tetragonal Ti<sub>5</sub>Nb<sub>4</sub>Ir (space group P4/mmm, no. 123) by r2SCAN-L => E<sub>f</sub> -0.14 eV per atom
orthorhombic Al<sub>7</sub>GaP<sub>2</sub>As<sub>6</sub> (space group Pmm2, no. 25) by DFT (r2SCAN) => E<sub>f</sub> -0.63 eV per atom
tetragonal CsCoC<sub>4</sub>O<sub>4</sub> (space group I-4, no. 82) by DFT (r2SCAN) => E<sub>f</sub> -0.93 eV per atom
KBaSb (space group P-62m) by hybrid DFT (HSE06) => E<sub>f</sub> -0.88 eV per atom
monoclinic Li<sub>2</sub>CdSiS<sub>2</sub>Se<sub>2</sub> (space group Pc, no. 7) by DFT (LDA) (remark: doubtful: it includes the strain energy of another functional's geometry) => E<sub>f</sub> -0.95 eV per atom
orthorhombic Li<sub>2</sub>GeO<sub>3</sub> (space group Cmc2<sub>1</sub>, no. 36) by MACE-MPA-0 (machine-learned potential) => E<sub>f</sub> -2.11 eV per atom
monoclinic Cr<sub>2</sub>Hf<sub>2</sub>C<sub>3</sub> (space group C2/m, no. 12) by DFT (r2SCAN) => E<sub>f</sub> -0.59 eV per atom
orthorhombic Mg<sub>2</sub>GaSbN<sub>4</sub> (space group Pmc2<sub>1</sub>, no. 26) by vdW-DF2 (remark: doubtful: it includes the strain energy of another functional's geometry) => E<sub>f</sub> -0.46 eV per atom
CaPtPdGe2 (space group I-4m2) by SCAN+rVV10 (remark: doubtful: it includes the strain energy of another functional's geometry) => E<sub>f</sub> -0.87 eV per atom
triclinic SnSeTe (space group P1, no. 1) by r2SCAN+rVV10 (remark: doubtful: it includes the strain energy of another functional's geometry) => E<sub>f</sub> -0.23 eV per atom
Mg4Ni3In (space group P4/mmm) by SCAN+rVV10 (remark: doubtful: it includes the strain energy of another functional's geometry) => E<sub>f</sub> -0.14 eV per atom
tetragonal Na<sub>4</sub>SeO<sub>5</sub> (space group I4, no. 79) by DFT (r2SCAN) => E<sub>f</sub> -1.48 eV per atom